Simulation summary

Within r2SCAN+rVV10, a vacuum-separated ZrO2 (100) slab containing 6 cation planes and constructed from the nonpolar orthorhombic structure (space group Pbcn) (indexed with a = 5.0 Å, b = 5.6 Å, c = 5.2 Å, coverage of 1 HF per 29 Å² on each surface) (remark: not checked against measurements; the Pbcn crystal isn't quite a minimum; sensitive to the arrangement of H; the k-mesh can miss a band edge) is found to have an ionization energy averaged over both surfaces of 8.09 eV, a mean electron affinity of the two faces of 3.64 eV and a calculated energy gap (counting any surface states) of 4.45 eV.
The ligand transfer F* + SnCl4 → Cl* + SnFCl3, which hands Cl to a top Al atom (originally bonded to 3 O and 3 F) on F-terminated α-Al2O3(0001) (15.3 F/nm²) (1.37 nm² surface cell) was studied in ωB97M-V//r2SCAN+rVV10 (remark: not checked against measurements; a surface atom is also pulled from its site; the product has a lower form), where its overall reaction energy, separated reactants to separated products equals 3.10 eV and its reaction energy of the product desorption step equals 1.01 eV.
Within r2SCAN+rVV10, the band of the umbrella of CH3 bonded to In (2 modes per cell) at the reacting site after the step InMe3 → InMe2* + Me* on Ru(0001) surface with a (2×2) overlayer of O in hcp hollows at 0.25 ML coverage (cell area 1.0 nm²) (remark: such values missed their lab check in r2SCAN+rVV10; the product may have lower forms) is found to have an intensity-weighted centroid of the harmonic frequencies of 1184 cm-1 and a harmonic frequency of the deuterated isotopologue (D replacing H) of 912 cm-1.
Within HISS, a Ga dangling bond (backed by three N) near the interface of SiO2 on the polar faces of GaN (0.7 Å into the GaN from interface 1, the Ga face, (0001), of GaN against SiO2, total charge 0, reaction: among the atoms of Ga-H + HCl, a step that breaks Ga-H and O-H and forms Ga-Cl and H-H) (remark: one path at one site in one model; a more direct path may be much lower; not checked against measurements) is found to have a saddle-point energy measured from the neutral passivated site and a gas-phase HCl molecule at infinite separation of 0.14 eV.
Within PBEsol ΔSCF on r2SCAN geometries, the P_In–Sn_In pair in cubic InP (space group No. 216) (charge +1, atom: In with 4 P at 2.54 to 2.62 Å, 4.1 Å from the defect) (remark: such values missed their lab check, which had only other elements; one k-point can split like atoms by about 0.3 eV) is found to have an In 3d core-level shift (CLS) referenced to the ideal bulk crystal of 0.34 eV.
a free-standing (001) film of 2 cation layers cut from monoclinic (P21/c) HfO2 (with 2 H2O taken up on each face per 26 Å² cell) was studied in r2SCAN on r2SCAN+rVV10 geometries (remark: the same calculation in r2SCAN+rVV10 missed its lab check; the bare film is only metastable), where its mean H2O uptake energy per molecule, relative to the adsorbate-free film (negative if downhill) equals -1.722 eV.
the Ti(CH3)Cl3 + CH3OH → Ti(CH3O)(CH3)Cl2 + HCl TS (protolysis, gas phase) (along the singlet reaction coordinate) was studied in ωB97X-D3(BJ), where its interatomic distance R(Ti-Cl) of the cleaving bond equals 2.74 angstrom, its Mayer bond order of the scissile titanium–chlorine bond equals 0.43, its interatomic distance R(H-O) of the cleaving bond equals 1.33 angstrom, its Mayer bond order of the scissile hydrogen–oxygen bond equals 0.27, its d(Ti–O) of the forming bond equals 1.88 angstrom and its Mayer bond order (MBO) of the Ti–O bond being formed equals 0.73.
Within HSE06 on r2SCAN geometries, interstitial H at the core of the 30° Shockley partial dislocation with Si core atoms in SiC (space group No. 216) (Burgers vector 1/6⟨112⟩, line along ⟨110⟩, glide plane (111), core structure: glide set, with its core atoms paired along the line, one defect per 12.3 Å of line) (remark: the same calculation in r2SCAN missed its lab check in Si) is found to have a segregation energy to the dislocation for charge state +1, sign chosen so that positive means attraction of 1.42 eV.
Within ωB97M-V/C-PCM//B3LYP-D4, the cleavage of the Al–O bond of the aluminum silicate cluster model Al(OH)2(H2O)-OSi(OH)3 by HF2⁻ in water (1 M etchant, 3 more waters treated explicitly, bond from the metal to the incoming group forms first) (remark: this method missed its lab check; includes the metal's uptake of water; the metal may hold too few waters; forms with a further bridge, which can be much lower, were left out) is found to have a Gibbs energy change ΔG for forming the prereaction complex from the separated reactants at 25 °C of -21.7 kJ mol⁻¹.
Within r2SCAN+rVV10, the band of the Mo-O stretch of O bonded to Ga and Mo (mixed with the Ga-O stretch of O bonded to Ga and Mo; bend of OH bonded to two Zn; one mode per cell) at the reacting site before the step O-MoO2Cl* + H2O → O-MoO2(OH)* + HCl (earlier: MoO2Cl2 binds at O-H and loses Cl as HCl) on amorphous InGaZnO4 with a surface OH density of 6.9 nm⁻² (cell area 1.2 nm²) (remark: not checked against measurements; one small patch, and a learned potential made the glass) is found to have an integrated IR absorption intensity per cell, polarised along the surface normal of 9.0 km/mol.
Within GGA-PBEsol, a single nitrogen atom on the (100) face of rhodium (remark: the same calculation in r2SCAN+rVV10 missed its lab check on barriers) is found to have a lowest-barrier direction's hop activation energy of 0.696 eV.
Within GGA-PBEsol, wurtzite Al0.67Sc0.33N co-doped with Zn (4.17% of cation sites) and Si (4.17% of cation sites) (unstressed, one Al28Sc16Si2Zn2N48 SQS, uniform polarity inversion across the flat-layer hexagonal state) (remark: the same calculation in r2SCAN+rVV10 missed its lab check; real films switch at far lower fields) is found to have an intrinsic coercive field from the maximum slope of the switching path, forward of 8.9 MV/cm and a backward intrinsic coercive field (maximum-slope estimate from the switching path) of 8.9 MV/cm.
Within r2SCAN with semicore states, an O atom (bonded to 2 In and 1 Zn at 1.94 to 2.17 Å) in amorphous In-Ga-Zn oxide (In:Ga:Zn = 2:1:3) (defect-free, quenched sample 4) (remark: such values missed their lab check; a learned potential made the glass) is found to have a C_Q (e²qQ/h) of ¹⁷O of 3.23 MHz.
Within GGA-PBEsol, the band of the rock of GeH3 bonded to Ge (2 modes per cell) at the reacting site before the step GeH3* → GeH* + H2(g) (at two bonded surface atoms (Ge-GeH3 and Ge-H)) on Ge(110) covered with hydrogen except at the reacting site (cell area 1.4 nm²) (remark: not checked against measurements) is found to have an integrated IR absorption intensity per cell, polarised along the surface normal of 1.6 km/mol.
The Cd_Ga–F_i pair in alpha-GaN (charge -1, C1 but nearly Cs symmetry, local vibrational mode: the 5th highest of 8, mostly of atoms other than the defect's F, in a phonon gap) was studied in r²SCAN, where its squared amplitude of the normalised mass-weighted eigenvector on one N atom at a distance of 2.34 Å from the defect F equals 0.71, its KE(defect F)/KE(mode) equals 0.03, its mode KE fraction on one Cd (2.38 Å from defect F) equals 0.03 and its mode KE fraction on one Ga (2.05 Å from defect F) equals 0.03.
An In atom (bonded to 6 O; 3.85 Å from the defect) at an O vacancy with one H 2.0 Å away (charge -1; as H on metal; the missing O was bonded to 3 In; the metals nearest to the vacant site are In at 1.7 Å, In at 1.7 Å, In at 2.2 Å, Ga at 3.6 Å and Ga at 3.6 Å) in amorphous indium gallium zinc oxide with an atomic ratio of In:Ga:Zn = 3:1:2 was studied in r²SCAN (remark: such values missed their lab check, which had only other elements; a learned potential made the glass; metals trap two of the electrons, and in HSE06 such forms are almost never as stable as charge +1), where its nuclear quadrupole interaction constant C_Q(¹¹⁵In) equals 195 MHz and its quadrupole asymmetry parameter η equals 0.81.
Within LAK on r2SCAN geometries, Cl-doped α-Ga2O3 (R-3c) with 4.17% of the O sites substituted (2.6×10²¹ cm⁻³) (non-SOC calculation, ordered array of neutral impurities, host at its undoped r2SCAN lattice constants) (remark: the same calculation in HSE06 missed its lab check) is found to have a Fermi energy EF above the valence-band maximum (VBM) of 5.639 eV, an electron effective mass from the plasma frequency of 0.552 m₀ and an unscreened plasma frequency of 2.54 eV.
a Ga dangling bond (backed by three N) near the interface of Al2O3 on Al0.25Ga0.75N(0001) (0.9 Å into the Al0.25Ga0.75N from interface 1, the Ga face, (0001), of Al0.25Ga0.75N against Al2O3, total charge 0, reaction: Ga-H → bare Ga + H on a nearby anion) was studied in RPBE (remark: one path at one site in one model; not checked against measurements), where its forward energy barrier equals 2.27 eV, its ETS − EFS equals 0.69 eV and its reaction energy equals 1.58 eV.
Within r²SCAN, an O vacancy near the interface of amorphous Al2O3 on ZnO(11-20) (4.2 Å into the amorphous Al2O3 from interface 2, at a site bonded to 3 Al, Fermi level at the VBM of ZnO, against O2 molecules) (remark: one site in one model; not checked against measurements) is found to have a formation energy (q = +1) of 5.18 eV and a formation energy (q = 0) of 6.95 eV.
Si_i in Bi3SbTe6 (space group No. 166) (atomically ordered alloy) was studied in HSE, where its nearest-neighbour Si–Te distance, charge state +4 equals 2.49 angstrom and its nearest-neighbour Si–Te distance, charge state +2 equals 2.85 angstrom.
Within r²SCAN, a Ga atom (bonded to 4 O; to 5 O without the defect; 3.87 Å from the defect) at an O vacancy (charge +2; the missing O was bonded to 2 Ga and 1 Zn; nearest metals Ga at 1.8 Å, Zn at 2.4 Å, Ga at 2.5 Å, Ga at 3.2 Å and Ga at 3.5 Å) in non-crystalline Ga-Zn oxide of metal composition Ga:Zn = 5:1 (remark: such values missed their lab check; a learned potential made the glass; the sign means little, as η is near 1) is found to have a gallium-71 quadrupolar coupling C_Q of -24.9 MHz and a quadrupole asymmetry parameter η of 0.97.
a single rhodium adatom at an A-type step, with its square microfacet, on Al(111) was studied in r2SCAN+rVV10 (remark: this method missed its lab check on barriers; the adatom is metastable, as it's lower once it enters or rearranges the surface; it may sink or react before it hops), where its activation energy for adatom hopping on the upper terrace equals 0.161 eV and its step-edge diffusion barrier (hopping along the step's foot) equals 0.804 eV.
The reaction N-H* + HfCl4 → N-HfCl3* + HCl (first ligand exchange) on Si(100)-(2×1) with one NH2 and one H per dimer, all NH2 on the same side of the dimer row (1.18 nm² surface cell) was studied in ωB97M-V//r2SCAN+rVV10 (remark: r2SCAN+rVV10 missed its lab check on barriers; a higher saddle may lie on the way; the path ends above the lowest product, and the step's own rise may be far lower), where its max(Ej − Ei) over all states i and later states j of the reaction path, including the desorbed state equals 2.41 eV.
Within LDA, antipolar orthorhombic (Pbca) Hf0.5Zr0.5O2 with La on 9.38% of the cation sites and P on 9.38% of the cation sites (stress-free, one quasi-random Hf13Zr13La3P3O64 cell) (remark: not checked against measurements) is found to have a ΔE vs. monoclinic (P2_1/c) of 21.1 meV per formula unit.
Within LAK on r2SCAN geometries, AlSb:Mg (F-43m, N_Mg = 2.7×10²⁰ cm⁻³, 1.56% of Al sites) (periodically arranged neutral impurities, cell dimensions from r2SCAN+rVV10 for the undoped crystal, no spin-orbit interaction) (remark: not checked against measurements) is found to have a VBM position above EF of 0.108 eV and a Fermi level position below the conduction band minimum of 1.727 eV.
Within GGA-PBEsol, the band of the O-H stretch of weakly hydrogen-bonded OH bonded to Si (the lower in wavenumber of 2 such; one mode per cell) at the reacting site before the step O-HfBr3* + H → O-HfBr2* + HBr (earlier: HfBr4 binds at O-H and loses Br as HBr) on alpha-cristobalite SiO2 (101) surface carrying 4.9 × 10¹⁴ single silanols/cm² (cell area 1.6 nm²) (remark: such values missed their lab check in r2SCAN+rVV10) is found to have an ω_harm of 3428 cm-1.
An O atom (bonded to 4 Zn; 3.57 Å from the defect) at an O vacancy (charge +2; the missing O was bonded to 1 Ga and 3 Zn; nearest metals Zn at 2.3 Å, Zn at 2.4 Å, Zn at 2.5 Å, Ga at 3.1 Å and Zn at 3.4 Å) in non-crystalline Ga-Zn oxide of metal composition Ga:Zn = 1:5 was studied in HSE06 on r2SCAN geometries (remark: such values missed their lab check; a learned potential made the glass; includes a lasting rearrangement of the glass), where its C_Q (e²qQ/h) of ¹⁷O equals 1.75 MHz.
Within LDA on r2SCAN+rVV10 geometries, a free-standing (101) slab of tetragonal (P42/nmc) ZrO2 with 6 cation layers ((hkl) on the 3.6 × 3.6 × 5.2 Å cell, no adsorbates, 1 Hf replacing Zr per 45 Å² in-plane cell, dopants in the mid-film layers) (remark: not checked against measurements) is found to have a solution energy (taking up monoclinic HfO2 and giving off monoclinic ZrO2) of 0.080 eV per Hf and an absolute change on doping in the vacuum-level difference between the two faces of 0.00 eV.
a 6-atom Nb cluster on Ti(0001) (lowest flat-lying form) was studied in GGA-PBEsol (remark: the program warned about an electronic state; the slab's magnetism may be an artefact), where its shortest Nb-Nb distance in the cluster equals 2.45 angstrom, its nearest-neighbour distance to surface Ti equals 2.48 angstrom, its net Hirshfeld spin moment of the cluster equals 0.0 μ_B and its cluster/support interaction energy with the isolated cluster kept at its adsorbed geometry (positive for attraction) equals 21.69 eV.
Zr migration by the vacancy mechanism in NbSi2 (space group P6222) (on Nb's site, paired with a vacancy of Nb) was studied in PBEsol on r2SCAN geometries (remark: the same calculation in r2SCAN missed its lab check; an upper bound), where its Ea for diffusion at constant cv equals 4.79 eV.
Within LAK on r2SCAN geometries, a Ga atom (bonded to 4 O; 3.87 Å from the defect) at interstitial H (charge -1; as H on metal; nearest metals Ga at 1.8 Å, In at 1.9 Å, In at 3.0 Å, In at 3.6 Å and In at 3.7 Å) in non-crystalline In-Ga oxide of metal composition In:Ga = 1:1 (remark: such values missed their lab check; a learned potential made the glass; usually not the lowest form at this charge; includes a lasting rearrangement of the glass) is found to have a gallium-71 quadrupolar coupling C_Q of 25.5 MHz.
the reaction CHCCHCC* → CCCHCC* + H* on ScSi(010) was studied in non-spin-polarized r2SCAN+rVV10//rev-vdW-DF2 in VASP (remark: the same calculation in rev-vdW-DF2 missed its lab check; these minima needn't be the lowest), where its forward energy barrier measured from the nearest reactant-side minimum along the reaction path equals 0.990 eV and its ETS − E(local minimum just after the TS) equals 0.194 eV.